DFT results

Q: What does GGA-PBE give for a sheet of Ge$_3$Si$_3$P$_4$As$_2$ (+1% biaxial strain in its plane)?
A: The ionization potential is 5.4 eV.